Simulation summary

Pb3CdSnS5 (space group R3m), (11-20) surface, 8.2 Å film / MACE-MPA-0 (machine-learned potential) / γ_surf: 0.13 J m-2
PbLi₂GeSe₄ (space group I4̄2m), (100) face, 6.8 Å film / optPBE-vdW (remark: doubtful: it includes the strain energy of another functional's geometry) / γ_surf: 0.39 J m-2
AgCl (space group R3m), (112̄0) face, 4.2 Å film / PET-OMAD-S (machine-learned potential) / γ_surf: 0.11 J m-2
MnGa3 (space group P42/mnm), (100) surface, 6.2 Å film / MACE-MPA-0 (machine-learned potential) / γ_surf: 1.26 J m-2
MoCS (space group Cmc2₁), (010) face, 5.0 Å film / PET-OMat-S (machine-learned potential) / γ_surf: -0.28 J m-2
Au₅Pd₇ (space group C2/m), (100) face, 19.2 Å film / r²SCAN+rVV10+SOC (remark: doubtful: it includes the strain energy of another functional's geometry) / γ_surf: 1.76 J m-2
CoHfSi (space group Pnma), (001) face, 3.5 Å film / r²SCAN+rVV10+SOC (remark: doubtful: it includes the strain energy of another functional's geometry) / γ_surf: 2.83 J m-2
NiPt₃Co₄ (space group Immm), (010) face, 3.7 Å film / EAM (force field) / γ_surf: 2.59 J m-2